DFT results

r²SCAN gives Au2PdSn (I-4m2) an a-axis length of 4.146 angstrom, a c-axis lattice parameter of 8.307 angstrom, a density ρ of 14.40 g/cc, a nearest-neighbor distance averaged over all atoms of 2.931 angstrom and a shortest interatomic contact of 2.931 angstrom.